Simulation summary

DFT-r2SCAN run on C15 ThRu2 finished: volume-normalised absorption cross-section of a small spherical particle in water over 400–700 nm = 10 μm²/μm³, volume-normalised absorption cross-section of a small spherical particle in water over 700–1350 nm = 2.9 μm²/μm³